{"compound": "La6FeSn2", "space_group": "Fm-3m", "method": "r2SCAN", "average Bader volume of La [Å³]": 27.6, "average Bader volume of Fe [Å³]": 19.1, "average Bader volume of Sn [Å³]": 46.4}
{"compound": "NbZn3Al3 intermetallic", "space_group": "#166", "method": "r2SCAN", "Nb 4d orbital occupancy per atom": 5.1, "occupied Nb 4d band centre relative to EF [eV]": -2.32, "Zn 3d orbital occupancy per atom": 10, "occupied Zn 3d band centre relative to EF [eV]": -7.66, "Al 3p orbital occupancy per atom": 2.4, "occupied Al 3p band centre relative to EF [eV]": -3.89}